{"compound": "tetragonal perovskite BaTiO3", "system": "substitutional Mg on the Ba site", "method": "DD-RSH-CAM", "remark": "the perfect host is probably unstable at 0 K; this charge state isn't settled", "nearest-neighbour Mg–O distance, charge state +4 [Å]": 1.99, "distance of the Mg atom from the lattice site, charge +4 [Å]": 0.88}